{"compound": "Sn3TeSe2", "space_group": "P-3m1", "method": "HSE06 with spin-orbit coupling", "band gap by HSE06 with spin-orbit coupling [eV]": 0.10, "inversion energy by HSE06 (negative if inverted) [eV]": 0.22}
{"compound": "Bi4CdSe7", "space_group": "P-3m1", "method": "HSE06 with spin-orbit coupling", "band gap by HSE06 with spin-orbit coupling [eV]": 0.04, "inversion energy by HSE06 (negative if inverted) [eV]": -0.04}